{"formula": "a regular Si-Si bond near the interface of SiO2 on relaxed Si0.25Ge0.75(001)", "case": "0.7 Å into the Si0.25Ge0.75 from interface 2, total charge 0, reaction: Si-Si + NH3 → Si-NH2 + H-Si", "xc": "r²SCAN", "remark": "one path at one site in one model; an end point may not be fully relaxed; the path dips below its start; not checked against measurements", "EIS − E(site⁰) − E(NH₃, gas) [eV]": 0.49}
{"formula": "an O vacancy near the interface of monoclinic HfO2(001) on amorphous SiO2", "case": "6.0 Å into the amorphous SiO2 from interface 1, total charge 0, reaction: Si-Si + NH3 → Si-NH2 + H-Si", "xc": "RPBE", "remark": "one path at one site in one model; not checked against measurements", "EIS − E(site⁰) − E(NH₃, gas) [eV]": 0.72, "ETS − E(site⁰) − E(NH₃, gas) [eV]": 2.60, "energy of the reaction-path end point relative to the neutral site and NH₃ at infinite separation [eV]": 0.56}
{"formula": "V_O defect in the vicinity of the polar-face 4H-SiC/nitrided SiO₂ interface", "case": "0.4 Å into the amorphous SiO2 from interface 1, the Si face, (0001), of 4H-SiC against nitrided SiO2, total charge 0, reaction: Si-Si + NH3 → Si-NH2 + H-Si", "xc": "RPBE", "remark": "one path at one site in one model; an end point may not be fully relaxed; may include a change elsewhere in the stack; the path dips below its start; not checked against measurements", "EIS − E(site⁰) − E(NH₃, gas) [eV]": 0.62}